formula; method; remark; result
film of RbLaO2(0001) on K3Bi(10-10); r2SCAN+rVV10 with HSE06 band edges; -; "valence band offset Ev(film) − Ev(substrate) -1.38 eV; conduction band offset Ec(film) − Ec(substrate) 3.20 eV"
ZnCdSe (31.25% Zn)/Zn0.375Cd0.0625Mg0.5625S0.4375Se0.5625 heterojunction grown on InP(001); HSE06 + spin-orbit coupling; -; "conduction band offset Ec(second layer) − Ec(first layer) 0.818 eV; valence band offset Ev(first layer) − Ev(second layer) 0.608 eV; calculated energy gap of the first layer 1.56 eV; calculated energy gap of the second layer 2.98 eV"
P4/mmm TiAl(101) on R3m KBrO3(11-20); r2SCAN+rVV10 with HSE06 band edges; this method failed a lab check: a barrier's change between two metals on one substrate; "Schottky barrier height for electrons 2.19 eV; Schottky barrier height for holes 2.60 eV"
monolayer WSi2N4 in contact with Ru(11-20); r2SCAN+rVV10 with HSE06 band edges; this method failed a lab check: a barrier's change between two contacts, against spectra; "Schottky barrier height for electrons 0.615 eV; Schottky barrier height for holes 2.08 eV"